Calculated properties

DD-RSH-CAM run on Sc5In3N8 [Fmm2, No. 42], neutral Sc vacancy (site 4 of 4), simulation box of 32 atoms finished: calculated gap between the highest occupied and lowest unoccupied levels = 0.000 eV, cell spin magnetic moment = 3 Bohr magnetons, maximum local spin moment = 0.355 Bohr magnetons
HSE06@PBE run on aphthitalite (K3NaS2O8), neutral S vacancy, simulation box of 28 atoms finished: calculated gap between the highest occupied and lowest unoccupied levels = 3.216 eV, cell spin magnetic moment = 6 Bohr magnetons, maximum local spin moment = 1.007 Bohr magnetons
HSE12 run on FrBe2BO3F2 [R32, No. 155], N-on-O substitution, 1 in every 12 substituted finished: calculated gap between the highest occupied and lowest unoccupied levels = 4.383 eV, cell spin magnetic moment = 1 Bohr magnetons, maximum local spin moment = 0.497 Bohr magnetons
r2SCAN run on SbSe2, Sn-on-Sb substitution in a sheet, 1 in every 12 substituted finished: calculated gap between the highest occupied and lowest unoccupied levels = 0.000 eV
rev-vdW-DF2 run on CdHgSTe [Pm, No. 6], neutral Cd vacancy (next to 2 S and 2 Te), simulation box of 24 atoms finished: calculated gap between the highest occupied and lowest unoccupied levels = 0.000 eV
DD-RSH-CAM run on Y2GeO5 (yttrium oxyorthogermanate) [C2/c, No. 15], As-on-Ge substitution, 1 in every 4 substituted finished: calculated gap between the highest occupied and lowest unoccupied levels = 3.850 eV, cell spin magnetic moment = 1 Bohr magnetons, maximum local spin moment = 0.261 Bohr magnetons
PBEsol run on Ga6P2As3Sb [Pm, No. 6], Pb-on-Ga substitution (next to 1 As and 3 P), 1 in every 12 substituted finished: calculated gap between the highest occupied and lowest unoccupied levels = 0.000 eV
HSE06 run on cubic perovskite strontium titanate, Gd-on-Ti substitution, 12.5% Gd doping finished: calculated gap between the highest occupied and lowest unoccupied levels = 0.000 eV, cell spin magnetic moment = 6 Bohr magnetons, maximum local spin moment = 6.692 Bohr magnetons
TPSS run on KTl2TaSe4 [I-42m], Cd substituting for Tl, 25% Cd finished: calculated gap between the highest occupied and lowest unoccupied levels = 0.000 eV
PBEsol run on Sn5Ge3Si4 [P1, No. 1], neutral Ge vacancy (next to 2 Si and 2 Sn), simulation box of 24 atoms finished: calculated gap between the highest occupied and lowest unoccupied levels = 0.000 eV
HSE06 run on In7PAsSb5 [P1, No. 1] finished: calculated gap between the highest occupied and lowest unoccupied levels = 0.174 eV
rVV10 run on Bi2Sb4SeTe8 [P3m1, No. 156], neutral antisite Sb on the Te sublattice (site 3 of 8), simulation box of 45 atoms finished: calculated gap between the highest occupied and lowest unoccupied levels = 0.000 eV
LDA run on Bi3PS3 [P21/m, No. 11], Sb-on-S substitution (site 2 of 3), 1 in every 12 substituted finished: calculated gap between the highest occupied and lowest unoccupied levels = 0.000 eV
HSE06 run on Cd6Hg12Zn3Te19I2 [Cm], close pair finished: calculated gap between the highest occupied and lowest unoccupied levels = 0.000 eV
PBEsol run on SnGe5 [P21, No. 4], In-on-Ge substitution (site 5 of 5), 1 in every 20 substituted finished: calculated gap between the highest occupied and lowest unoccupied levels = 0.000 eV
vdW-DF2 run on In2NP [Pmm2] finished: calculated gap between the highest occupied and lowest unoccupied levels = 0.000 eV
r2SCAN run on enargite-type copper selenophosphate, Pb-on-P substitution, 1 in every 4 substituted finished: calculated gap between the highest occupied and lowest unoccupied levels = 0.000 eV
LDA run on InGa3P2Sb2 [P-4m2], neutral P-on-In antisite, 32-atom cell finished: calculated gap between the highest occupied and lowest unoccupied levels = 0.000 eV
vdW-DF3-opt1 run on InAl5N3As3 [Cm, No. 8], neutral antisite Al on the As sublattice (site 2 of 3), simulation box of 36 atoms finished: calculated gap between the highest occupied and lowest unoccupied levels = 0.000 eV
GW (G0W0@HSE06) run on Sr2SnO4 (strontium orthostannate) [Pbam, No. 55], neutral Sr self-interstitial, simulation box of 28 atoms finished: calculated gap between the highest occupied and lowest unoccupied levels = 1.639 eV
DSH run on WO3 (tungsten trioxide) [P-421m, No. 113], Al-on-W substitution, 1 in every 8 substituted finished: calculated gap between the highest occupied and lowest unoccupied levels = 2.176 eV, cell spin magnetic moment = 3 Bohr magnetons, maximum local spin moment = 1.131 Bohr magnetons
PBEsol run on B4P2AsSb [R3m, No. 160], neutral Sb vacancy, simulation box of 72 atoms finished: calculated gap between the highest occupied and lowest unoccupied levels = 0.025 eV
RS-DDH run on BaH2TeO2F4 [Pmn21, No. 31], Sb-on-Te substitution, 1 in every 4 substituted finished: calculated gap between the highest occupied and lowest unoccupied levels = 3.858 eV, cell spin magnetic moment = 1 Bohr magnetons, maximum local spin moment = 0.205 Bohr magnetons
r2SCAN run on Th2S2SeH2, Bi-on-Se substitution in a sheet, 1 in every 4 substituted (remark: doubtful: differences from other cells or methods may come from unequal k-meshes, smearings or other settings) finished: calculated gap between the highest occupied and lowest unoccupied levels = 0.000 eV